Compound	Space group	Case	Theory	Remark	Result
alpha-Al2O3	R-3c	C on Al's site next to Ge on Al's site, charge -1, spin 1/2, about C3 symmetry, nucleus: Al with 6 O at 1.89 to 1.94 Å, 2.95 Å from the atom with the most spin	HSE06	this charge is never the stable one	quadrupole coupling eQVzz/h of ²⁷Al 0.88 MHz; field-gradient asymmetry η 0.00; net spin on the atom (in its Voronoi cell) 0.012 electrons; net s spin on the atom (in its PAW sphere) -0.001 electrons; net p spin on the atom (in its PAW sphere) -0.001 electrons; net d spin on the atom (in its PAW sphere) 0.001 electrons
2H-AlN	-	complex formed by a substitutional S impurity at the N site and a substitutional C impurity at the N site, charge +1, spin 1/2, about Cs symmetry, nucleus: Al with 3 N at 1.85 to 1.86 Å and 1 S at 2.21 Å, 3.15 Å from the atom with the most spin	DD-PBE0 on HSE06 geometries	-	quadrupole coupling eQVzz/h of ²⁷Al 12.5 MHz; net spin on the atom (in its Voronoi cell) 0.001 electrons
alpha-quartz SiO2	P3_221, no. 154	complex formed by a substitutional Sn impurity at the Si site and a substitutional Al impurity at the Si site, charge +1, spin 1, about C1 symmetry, nucleus: Al with 4 O at 1.67 to 1.81 Å, part of the defect, 1.81 Å from the atom with the most spin	PBEsol on HSE06 geometries	HSE06, which gave the structure, may spread the hole too far	quadrupole coupling eQVzz/h of ²⁷Al -12.9 MHz; net spin on the atom (in its Voronoi cell) -0.014 electrons
A-type La2O3	-	complex formed by an O vacancy defect and a substitutional Al impurity at the La site, charge -1, spin 1/2, on the O site with 4 La at a mean 2.39 Å, about Cs symmetry, nucleus: Al with 3 O at 1.84 to 1.86 Å, part of the defect, 3.93 Å from the atom with the most spin	r2SCAN on HSE06 geometries	-	quadrupole coupling eQVzz/h of ²⁷Al 8.19 MHz; net spin on the atom (in its Voronoi cell) -0.002 electrons
zircon-type ZrSiO4	-	complex formed by an O vacancy defect and a substitutional Al impurity at the Si site, charge 0, spin 1/2, about Cs symmetry, nucleus: Al with 3 O at 1.71 to 1.72 Å, part of the defect and with the most spin	HSE06	-	quadrupole coupling eQVzz/h of ²⁷Al 14.5 MHz; field-gradient asymmetry η 0.83; net spin on the atom (in its Voronoi cell) 0.395 electrons; net s spin on the atom (in its PAW sphere) 0.032 electrons; net p spin on the atom (in its PAW sphere) 0.059 electrons; net d spin on the atom (in its PAW sphere) 0.013 electrons
HfO2	Pca2_1, no. 29	complex formed by a substitutional Ti impurity at the Hf site and a substitutional Al impurity at the Hf site, charge 0, spin 1/2, about C1 symmetry, nucleus: Al with 6 O at 1.88 to 2.03 Å, part of the defect, 1.88 Å from the atom with the most spin	r2SCAN on HSE06 geometries	a lower, rearranged state exists; the electron may be partly the host's own	quadrupole coupling eQVzz/h of ²⁷Al -5.41 MHz; net spin on the atom (in its Voronoi cell) -0.009 electrons